DFT results

Rh(111)/MoSi2(110) heterointerface (fcc Rh, C11b MoSi2), bottom layer first, 3 lower to 1 upper surface cells, strain at most 1.6%, close-packed rows parallel | PBEsol + Landauer transport (remark: the same calculation in r2SCAN missed its lab check on sharp joins of pure metals; an idealized interface; sensitive to the cell, as the crystal has few channels) | specific resistance 11.9 fΩ m² | mean electron reflection probability (incident from the lower Rh) 97.3 % | mean electron reflection probability (incident from the upper MoSi2) 49.8 % | Landauer conductance per area 0.06189 ×10¹⁵ S/m²
InGaZnO4 quenched into the amorphous state at 270 K ps⁻¹, Zn atom (with a share of the trapped electrons; neighbours O at 2.02, 2.05 and 2.08 Å; nearest metal Ga at 2.53 Å; 1.82 Å from the defect) at an O vacancy (charge 0; the missing O was bonded to 1 In, 1 Ga and 2 Zn; nearest metals Ga at 1.5 Å, Zn at 1.8 Å, In at 2.3 Å, Zn at 2.6 Å and Ga at 3.4 Å) | r2SCAN ΔSCF (remark: not checked against measurements; a learned potential made the glass; the structure isn't a minimum in HSE06; includes a lasting rearrangement of the glass) | core-level Zn 2p binding-energy shift (relative to its element's mean in the defect-free film) -0.25 eV
CH3C(O)2CHC(CH3)O adsorbed on Mo(110) | rev-vdW-DF2 | shortest bond from adsorbate C to surface Mo 2.31 Å | shortest bond from adsorbate O to surface Mo 2.10 Å | longest C-C bond length within the adsorbate 1.51 Å | longest C-O bond length within the adsorbate 1.52 Å
the gas-phase abstraction MoO2I2 + CH3 → MoO2I + CH3I | r2SCAN-D4//ωB97X-D3(BJ) (remark: the same calculation in ωB97M-V missed its lab check on transition metals' reaction enthalpies) | reaction enthalpy at 298 K 75.4 kJ/mol
Si• with Ge, O and Si back bonds near the interface of HfO2/SiO2 on Si0.5Ge0.5(001) coherently strained to Si, 0.4 Å into the Si0.5Ge0.5 from interface 4, lower (001) face of Si0.5Ge0.5 against SiO2 | DFT-r2SCAN (remark: one site in one model; one charge is only metastable; the same calculation in HSE06 failed its lab check on Si and SiC) | transition level above valence band of Si0.5Ge0.5 (+1/0) -0.39 eV
amorphous HfO2 film surface with an areal OH density of 6.7/nm², reaction OH* + triazole → C2H2N3* + H2O (triazole = 1,2,4-triazole), 1.19 nm² supercell | HSE06-D3(BJ)//r2SCAN+rVV10 (remark: not checked against measurements; one patch of a glass that a learned potential made) | reaction energy (from the separated reactants to the adsorbed products) -0.89 eV | reaction energy (from the separated reactants to the separated products) -0.21 eV | desorption energy of the gaseous product 0.67 eV
amorphous SiO2 film surface with an areal OH density of 4.1/nm², (cyclopentadienyl)tris(dimethylamido)hafnium adsorbed on a full inhibitor layer of bis(dimethylamino)dimethylsilane (bound by SiMe2(NMe2)2 + H* → SiC4H12N* + C2H7N; 2.1 per nm²), 1.45 nm² supercell, gas pressure 10 Pa | transition-state theory on r2SCAN+rVV10 (remark: not checked against measurements; one patch of a glass that a learned potential made; the slab has a lower form; with estimated vibrations) | log10 of the equilibrium fractional coverage by the intact molecule, ignoring reactions (250 °C) -8.5
oxygen vacancy with incorporated sulfur near the interface between amorphous Al2O3 and the amorphous InGaZnO4 beneath it, 1.2 Å into the a-Al2O3 from interface 1 | HISS (remark: one site in one model; shallow levels aren't counted) | stable charge with the Fermi level at the VBM of amorphous InGaZnO4 2 e | stable charge with the Fermi level at the CBM of amorphous InGaZnO4 0.00 e
O vacancy near the interface of m-HfO2(001) on a-SiO2, d = 1.5 Å from interface 1 into the monoclinic HfO2 layer, site with 3 Hf nearest neighbours | DFT-HSE06 (remark: one site in one model) | net spin moment (charge state -1) 1 μB | shortest distance across the vacancy, Hf-Hf (charge state -1) 3.24 Å | largest Hirshfeld spin of one atom, on Hf (charge state -1) 0.66 μB
amorphous SiBCN with 8% H (modelled as Si28B24N54C8H10), reaction B-N + H2 → B-H + H-N of one molecule with one B-N bond, at one 1.46 Å bond picked as typical, with the attacked B bonded to 2 N and 1 C, and the leaving N to 2 B and 1 Si at angles of 113° and 137° to the bond | PBE0-D3(BJ) on r2SCAN+rVV10 geometries (remark: barely checked against measurements; the glass is a bond-switching model; other bonds change too; this glass's gap and easiest reactions may be those of defects; probably about 0.2 eV too low, to judge by coupled cluster on molecules) | transition-state energy (relative to the free gas and the empty glass) 1.66 eV | activation barrier (from the molecule's lowest state beside the bond) 1.84 eV
isolated neutral Ni–Kr atom pair, lowest unrestricted SCF solution located | scalar-relativistic r2SCAN | expectation value of S² (2 Å apart) 0.49 | expectation value of S² (2.2 Å apart) 2.01 | expectation value of S² (2.4 Å apart) 2.01 | expectation value of S² (2.6 Å apart) 2.01 | expectation value of S² (2.8 Å apart) 2.01
bare iridium(111), reaction MoOCl4 → MoOCl3* + Cl*, 1.02 nm² supercell | rev-vdW-DF2//r2SCAN+rVV10 (remark: not checked against measurements; other bonds change too) | reaction energy (from the separated reactants to the adsorbed products) -2.90 eV
AlN (wurtzite), Sc content 41.7% of all cation sites, adjacent basal planes filled in turn by Sc, Al28Sc20N48 cell at zero stress, most favorable ferroelectric switching path found without constraints in 48 formula units | HSE06 on r2SCAN+rVV10 geometries (remark: not checked against measurements; its saddle is one of uniform reversal) | switching barrier 47.9 meV per formula unit
beta-silicon nitride (P63/m, hexagonal), P–H defect pair (P_{Si}–H_{i}), M_tot = 0 μ_B at q = +2, M_tot = 1 μ_B at q = +1, metastable state at q = +2 | DD-r2SCAN (remark: a lower electronic state was found; it has rearranged away from the named sites; one charge is never the lowest (negative U); the pair isn't bound at some charges; one vibration describes it poorly; such values missed their lab check) | Huang Rhys factor (charge +2, from the geometry of charge +1) 14 | effective phonon energy (charge +2, along the +2/+1 configuration coordinate) 350 meV | effective phonon energy (charge +1, along the +2/+1 configuration coordinate) 67 meV
Pca2_1 ZrO2:(La,Ga) with 3.12% La and 3.12% Ga on the cation sublattice and 1.56% charge-compensating V_O on the O sublattice, stress-free, one Zr30LaGaO63 SQS, homogeneous ferroelectric reversal, oxygen shifting across the cation planes via the Pbcm phase | DFT-PBEsol (remark: not checked against measurements) | switching barrier 123.3 meV per formula unit | energy of the reversed state relative to the start, with the dopants left in place -2.1 meV per formula unit | spontaneous polarization (half the charge switched along c) 66.4 μC/cm²
diamond (carbon), Se at a substitutional site (Se_{C}), neutral defects at 1e20 cm⁻³ | HSE06 (partly with r2SCAN force constants) + T-matrix and Boltzmann transport (remark: the same calculation in r2SCAN missed its lab check; from a small supercell, whose images affect the defect strongly; rough, as an atom is too loosely held to be harmonic; rough, as it relaxed to another structure than r2SCAN's; that move may be an artifact of one k-point; rough, as its distortion may be an artifact of one k-point) | lattice thermal conductivity at 300 K (with only the defect's mass change) 641 W/(m K) | lattice thermal conductivity at 300 K (with only the defect's force-constant change) 332 W/(m K)
layer of I adatoms on the (111) surface of Pt, surface cell area 1.29 nm² | r2SCAN+rVV10//rev-vdW-DF2 | mean formation energy per adsorbate (5.4 per nm², against I2(g)) -1.78 eV | mean formation energy per adsorbate (6.2 per nm², against I2(g)) -1.66 eV | mean formation energy per adsorbate (7.0 per nm², against I2(g)) -1.59 eV
MoF6 on TiN(111) with θ(O) = 1 ML in the next N lattice positions and θ(H) = 1/3 ML on top of the O, associative (non-dissociative) adsorption at 1.08 nm⁻² | r2SCAN+rVV10 (remark: an idealized termination; a bond of the surface opens) | shortest bond from adsorbate Mo to surface Ti 2.53 Å | shortest bond from adsorbate F to surface Ti 2.01 Å | shortest hydrogen bond (O-H···F, from the surface's H to the acceptor) 1.76 Å | largest change in Mo-F bond length on adsorption 0.289 Å
a free-standing (101) film of 8 cation layers cut from polar orthorhombic (Pca21) ZrO2, polar axis c, with 5 H2O taken up on each face per 37 Å² cell | one-shot HSE06 on r2SCAN+rVV10 orbitals and geometries (remark: not checked against measurements; it may have no barrier to the lower form; some molecules are loosely bound and turn easily; sensitive to the arrangement of H; only metastable) | change in ionisation energy from the bare film (from the bulk band edge, mean of both faces) -0.39 eV
gas-phase dissociative electron attachment e⁻ + Hf(NMe2)2(OMe) → Hf(NMe2)2 + OCH3⁻ | B2GP-PLYP-D3(BJ)//ωB97X-D3(BJ) (remark: not checked against measurements) | thermochemical threshold energy at 0 K 3.50 eV
bare TiSi2 (C54) (001), tetrakis(dimethylamido)molybdenum adsorbed, 1.57 nm² supercell | transition-state theory on optB88-vdW//r2SCAN+rVV10 (remark: not checked against measurements; the slab has a lower form) | Arrhenius activation energy of molecular desorption (250 °C) 4.18 eV | log10 of the rate constant of molecular desorption in s⁻¹ (150 °C) -25.7 | log10 of the rate constant of molecular desorption in s⁻¹ (250 °C) -16.1 | log10 of the rate constant of molecular desorption in s⁻¹ (350 °C) -9.7 | log10 of the rate constant of molecular desorption in s⁻¹ (450 °C) -5.0
c-[C(CHCH)CHCHCHCH]* + O* → c-[C(CHC)CHCHCHCH]* + OH* on Ru(0001) | r2SCAN+rVV10//rev-vdW-DF2 (remark: the same calculation in rev-vdW-DF2 missed its lab check) | activation barrier from the separately adsorbed reactants 1.57 eV
gas-phase dissociative electron attachment e⁻ + Co(MeCp)(CO) → Co(CO) + MeCp⁻ | r2SCAN-D4//ωB97X-D3(BJ) (remark: not checked against measurements) | thermochemical threshold energy at 0 K 2.29 eV
diamond cubic silicon, S at a substitutional site (S_{Si}), charge +1, spin 1/2, about C3v symmetry, nucleus: Si with 4 Si at 2.35 to 2.37 Å, 3.76 Å from the atom with the most spin, mean of 6 alike | DFT-HSE06 (remark: the isotropic part lacks core polarization) | principal ²⁹Si hyperfine value (smallest in size) -8.71 MHz | principal ²⁹Si hyperfine value (middle in size) -9.36 MHz | principal ²⁹Si hyperfine value (largest in size) -10.8 MHz
SiHBr2/t-WSi2(112) (Si-terminated) | rev-vdW-DF2 (remark: some starts fell apart, so it may be short-lived) | net Bader charge on the adsorbate -0.19 e | work function change on adsorption (one adsorbate per 1.24 nm²) 0.23 eV | highest harmonic wavenumber of the adsorbate 2137 cm-1
gas-phase reaction Se(OtBu)2 + NH3 → Se(NH2)(OtBu) + tBuOH | r2SCAN-D4//PBE0-D3(BJ) (remark: not checked against measurements) | reaction enthalpy at 298 K 0.2 kJ/mol
rock-salt magnesium oxide, Co substitutional on Mg (Co_{Mg}), minimum-energy configuration at every charge state | DFT-HSE06 (remark: the spin is unsure; not checked against measurements) | transition level above valence band (+1/0) 1.74 eV | pressure coefficient of the transition level's height above the valence band (+1/0) 27 meV/GPa | pressure coefficient of the transition level's depth below the conduction band (+1/0) 37 meV/GPa
gas-phase dissociative ionization e⁻ + ZnHEt → ZnH⁺ + C2H5 + 2 e⁻ | CCSD(T)//ωB97X-D3(BJ) (remark: not checked against measurements) | thermochemical threshold energy at 0 K 10.82 eV
amorphous mixed oxide of indium, gallium and zinc in the atomic proportions 1:3:2, Zn atom (bonded to 4 O at 1.90 to 2.07 Å), non-defective cell, melt-quench realization 4 | LAK on r2SCAN geometries (remark: such values missed their lab check; a learned potential made the glass) | quadrupole coupling C_Q of ⁶⁷Zn 19.1 MHz
isolated neutral N–Ir atom pair, zero of energy at infinitely separated atoms, lowest electronic state obtained | scalar-relativistic MP2 (remark: not checked against measurements; lacks spin-orbit coupling, which matters here) | interaction energy (0.8 Å apart) 133.3 eV | interaction energy (0.9 Å apart) 72.29 eV | interaction energy (1 Å apart) 37.55 eV | interaction energy (1.1 Å apart) 17.24 eV | interaction energy (1.2 Å apart) 5.230 eV
gas-phase electron-impact dissociative ionization VOCl3 + e⁻ → O⁺ + VCl3 + 2e⁻ | PBE0-D3(BJ)//ωB97X-D3(BJ) (remark: not checked against measurements) | thermochemical threshold energy at 0 K 19.05 eV
4H-silicon carbide, Cu interstitial (Cu_{i}), 4H, q = +1, without phonon-carrier scattering, n_def = 1×10²⁰ cm⁻³ | HSE06 (partly with r2SCAN force constants) + T-matrix and Boltzmann transport (remark: the same calculation in r2SCAN missed its lab check on dopants that give free carriers; the defect's scattering is probably a little low; from a small supercell, whose images affect the defect strongly) | mean phonon-defect scattering rate from the force-constant change alone (2 THz) 0.073 ns⁻¹ | mean phonon-defect scattering rate from the force-constant change alone (3 THz) 0.41 ns⁻¹ | mean phonon-defect scattering rate from the force-constant change alone (4 THz) 1.5 ns⁻¹ | mean phonon-defect scattering rate from the force-constant change alone (6 THz) 11 ns⁻¹ | mean phonon-defect scattering rate from the force-constant change alone (8 THz) 54 ns⁻¹ | mean phonon-defect scattering rate from the force-constant change alone (12 THz) 100 ns⁻¹